Sr3(AsO4)2 (R-3m, rhombohedral) / HSE06 / computed lowest direct bandgap 6.21 eV / computed band gap including spin-orbit coupling 6.14 eV